Calculated properties

formula; symmetry; case; method; density of states within about 0.4 eV of the Fermi level [states/eV per atom]; spin polarisation near the Fermi level [%]; net spin moment of the cell [μB]; largest spin moment on one atom [μB]
orthorhombic Co5V3; No. 65; neutral cobalt vacancy (site 1 of 3), 32 atoms per supercell; r2SCAN meta-GGA; 0.930; 6.93; 8.593; 1.174